Simulation summary

compound  space group  system  method  remark  result
monoclinic zinc beryllium telluride Zn3Be2Te5  C2  -  HSE06  -  volume 26.1 Å³/atom
Y2SI  R-3m  -  r²SCAN  -  volume 26.0 Å³/atom
tetragonal InPS4  I-4  -  optB86b-vdW  -  E_form -0.39 eV per atom
trigonal PoSe2O6  P-3  -  r2SCAN+rVV10  -  volume 15.7 Å³/atom
rhombohedral Au3OI  R3m  -  r2SCAN+rVV10  -  D_calc 11.00 g/cm3; cohesive energy (E_coh) 3.06 eV per atom
tetragonal YOI (yttrium oxyiodide)  P4/nmm  -  vdW-DF3-opt2  -  net magnetization 0.00 μB per atom
monoclinic BiTe2O5F  P21  -  r2SCAN+D4  -  D_calc 6.69 g/cm3
orthorhombic SbTeBr  Pnma  -  r2SCAN+rVV10  -  net magnetization 0.00 μB per atom
KYPd2P2  P63/mmc  -  r²SCAN  -  D_calc 5.18 g/cm3; energy above the convex hull of competing phases 20 meV/atom; cohesive energy (E_coh) 4.29 eV per atom; total DOS at the Fermi energy 0.51 per eV per atom
orthorhombic Ga5GeP3S  C2221  -  r²SCAN  without LO-TO splitting  top zone-centre optical mode 378 1/cm
Cs2Sn2BrCl5  P21/c  gap: HSE06, wavelength: 589, thickness: 500  an independent-particle absorption spectrum (r2SCAN+rVV10, shifted to HSE06's gap)  -  theoretical energy of the absorption threshold above the fundamental gap 0.00 eV; optical constant n at 589 nm 2.02; 589 nm birefringence 0.282
rhombohedral UTeO6  R-3  -  r²SCAN  -  highest Γ-point phonon frequency without LO–TO splitting 854 1/cm; frequency ω of the phonon with the highest Raman intensity 221 1/cm; Raman efficiency of the most intense line above 50 cm⁻¹ 828.4 10⁻⁹ per cm and steradian; differential Raman cross-section per unit volume summed over all non-LO lines above 50 cm⁻¹ 1079.7 10⁻⁹ per cm and steradian; area fraction of the most intense Raman band among all bands above 50 cm⁻¹ (excluding longitudinal modes) 77 %